First-principles data

* SnGe3 (R3m), neutral Ge vacancy (site 3 of 6), 32-atom cell, Ge-rich: HSE06 hybrid DFT (remark: doubtful: it includes the strain energy of another functional's geometry) defect formation energy 2.6 eV
* Al$_{7}$P$_{4}$Sb$_{2}$As (P1): DFT (PBEsol) Vickers hardness H$_{V}$ from an empirical formula 5.875 GPa, longitudinal wave speed c$_{L}$ in a polycrystal 6.200 km s⁻¹, shear sound speed (polycrystalline) 3.457 km s⁻¹, θ$_{D}$ from elastic constants 403.0 K
* Ga$_{5}$As$_{3}$Se$_{3}$ (Pmm2): HSE06 hybrid DFT computed width of the largest electronic gap close to E$_{F}$ 1.483 eV, computed energy of the lowest unoccupied state relative to the highest occupied state 1.483 eV [expt.: Ga2.5As1.5Se1.5 (alloy, sphalerite, F-43m): band gap 1.6 eV (conductivity and Hall vs temperature)]
* Fe$_{2}$MnGeN (I4/mcm): r2SCAN meta-GGA net magnetization 1.2 μB per atom